{"formula": "Al2B4N5As", "sg": "Amm2, no. 38", "xc": "PET-MAD-S 1.6+D3(BJ) (machine-learned potential)", "remark": "without LO-TO splitting", "highest-frequency Γ mode without LO–TO splitting [cm-1]": 1674}